First-principles data

With DFT-r2SCAN, we obtain for a (331) slab of D03 Ta<sub>3</sub>W (space group Fm-3m, No. 225) an electron work function of 4.32 eV.

With r2SCAN+rVV10, we obtain for a (110) slab of YBeSi<sub>2</sub> (space group Cmcm, No. 63) an electron work function of 3.22 eV.

Calculations on a (001) slab of Zr<sub>5</sub>N<sub>4</sub> (space group I4/m, No. 87) with DFT-r2SCAN yield an electron work function of 2.65 eV.

Calculations on a (211) slab of PtS-type platinum(II) oxide with DFT-r2SCAN yield an electron work function of 5.92 eV.

With r2SCAN+rVV10, we obtain for the (0001) surface of Na2YO2 (space group P-3m1) an electron work function of 3.65 eV.

With r2SCAN+rVV10, we obtain for a (001) slab of Sr<sub>14</sub>Ge<sub>11</sub>N<sub>6</sub> (space group Pmmn, No. 59) an electron work function of 2.55 eV.

With r2SCAN+rVV10, we obtain for a (20-21) slab of ZrNi<sub>2</sub>Be<sub>3</sub> (space group P6/mmm, No. 191) an electron work function of 4.20 eV.

With DFT-r2SCAN, we obtain for the (112) surface of Nb2ZnAl5 (space group P4/mmm) an electron work function of 4.19 eV.

Calculations on a (001) slab of Ta<sub>9</sub>Ir<sub>8</sub>AuGa<sub>2</sub>Si<sub>7</sub> (space group I-4m2, No. 119) with DFT-r2SCAN yield an electron work function of 4.45 eV.

With r2SCAN+rVV10, we obtain for the (100) surface of Cs2Au3 (space group Immm) an electron work function of 2.41 eV.

Experimentally, LaS (phase not stated) has a work function of 4.15 eV (1700 K, thermionic emission). Calculations on a (11-20) slab of lanthanum monosulfide (space group P6<sub>3</sub>/mmc, No. 194) with DFT-r2SCAN yield an electron work function of 2.13 eV.

Calculations on the (103) surface of CsPd2P2 (space group I4/mmm) with DFT-r2SCAN yield an electron work function of 3.84 eV.

Calculations on a (110) slab of Os<sub>4</sub>GaSi<sub>3</sub> (space group P4/mmm, No. 123) with DFT-PBEsol yield an electron work function of 5.09 eV.

Calculations on the (30-31) surface of BaPt5 (space group P6/mmm) with DFT-r2SCAN yield an electron work function of 4.18 eV.

With DFT-PBEsol, we obtain for a (111) slab of antifluorite diberyllium boride an electron work function of 4.19 eV.

Calculations on a (031) slab of CsRb<sub>8</sub>AuO (space group Cmcm, No. 63) with DFT-r2SCAN yield an electron work function of 2.00 eV.

Calculations on a (10-2) slab of Ca<sub>2</sub>AlGeO<sub>6</sub> (space group P2<sub>1</sub>/c, No. 14) with r2SCAN+rVV10 yield an electron work function of 6.31 eV.

Experimentally, NiSi2 (Fm-3m) has a work function of 5.03 eV. Calculations on the (111) surface of NiSi2 (space group Fm-3m) (no spin) with DFT-r2SCAN yield an electron work function of 4.66 eV.

Calculations on a (110) slab of MnFe<sub>2</sub>Co (space group F-43m, No. 216) with DFT-r2SCAN yield an electron work function of 4.65 eV.

Experiment gives TaSi2 (P6222) a work function of 4.71 eV (298 K). Calculations on a (103) slab of tantalum disilicide (space group I4/mmm, No. 139) with DFT-PBEsol yield an electron work function of 4.41 eV.

With DFT-r2SCAN, we obtain for a (114) slab of TaW<sub>2</sub>B (space group I4<sub>1</sub>/amd, No. 141) an electron work function of 4.63 eV.

Calculations on a (100) slab of Hf<sub>3</sub>TiN<sub>4</sub> (space group I4/mmm, No. 139) with DFT-PBEsol yield an electron work function of 2.43 eV.

With DFT-r2SCAN, we obtain for a (10-3) slab of Mg<sub>2</sub>HfZr<sub>3</sub>N<sub>6</sub> (space group P-1, No. 2) an electron work function of 2.18 eV.

Calculations on the (11-24) surface of ZrBeSi (space group P63/mmc) with DFT-r2SCAN yield an electron work function of 4.19 eV.

Calculations on a (101) slab of Sc<sub>2</sub>GaGeO<sub>2</sub> (space group P4/mmm, No. 123) with DFT-PBEsol yield an electron work function of 3.99 eV.

Calculations on a (115) slab of Pt<sub>5</sub>BeSi<sub>2</sub> (space group P4/nmm, No. 129) with DFT-r2SCAN yield an electron work function of 5.32 eV.

Calculations on a (10-12) slab of Mg<sub>2</sub>IrSn (space group P6<sub>3</sub>/mmc, No. 194) with DFT-r2SCAN yield an electron work function of 3.85 eV.

Calculations on the (210) surface of MgNi (space group Pm-3m) with DFT-r2SCAN yield an electron work function of 3.81 eV.

With r2SCAN+rVV10, we obtain for the (11-22) surface of NbMo2Tc3 (space group P-3m1) an electron work function of 4.05 eV.

With DFT-r2SCAN, we obtain for a (001) slab of ThSn<sub>4</sub> (space group P4/mmm, No. 123) an electron work function of 4.46 eV.

With DFT-r2SCAN, we obtain for a (101) slab of BaCaAl<sub>8</sub> (space group P4/mmm, No. 123) an electron work function of 3.86 eV.

With DFT-r2SCAN, we obtain for the (110) surface of ZrW2N4 (space group Pnnm) an electron work function of 4.55 eV.